We ran HSE06 on Re on Sn's site in free-standing monolayer 1T-SnS2 (remark: such sites, shapes and spins missed their lab check) and found that its N_↑ − N_↓ (q = +2) is 1 Bohr magnetons, its shortest Re–S interatomic distance at charge +2 is 2.11 Å, its net Bader charge of Re in the +2 charge state is 1.51 e, its N_↑ − N_↓ (q = +1) is 2 Bohr magnetons, its shortest Re–S interatomic distance at charge +1 is 2.28 Å and its net Bader charge of Re in the +1 charge state is 1.50 e.
When the reaction O-Ta(NMe2)4* + NH2 → O-Ta(NMe2)3(NMeCH2)* + NH3 (hydrogen abstraction by a radical; following O-H* + Ta(NMe2)5 → O-Ta(NMe2)4* + HNMe2; the grafted Ta is bonded to one O of the surface) on α-cristobalite SiO2(101) with a single-silanol surface concentration of 4.9 × 10¹⁴ cm⁻² (slab area 1.63 nm² per cell) is calculated with transition-state theory on HSE06-D3(BJ)//r2SCAN+rVV10 (remark: not checked against measurements; depends by tenths of an eV on whether the radical is hydrogen-bonded; depends on whether the radical takes a hydrogen bond), the log10 of the number of barrier crossings per second per free site from the gas at 1 Torr and 100 °C is 3.8, the log10 of the number of barrier crossings per second per free site from the gas at 1 Torr and 200 °C is 3.8, the log10 of the number of barrier crossings per second per free site from the gas at 1 Torr and 300 °C is 3.8 and the log10 of the number of barrier crossings per second per free site from the gas at 1 Torr and 400 °C is 3.8.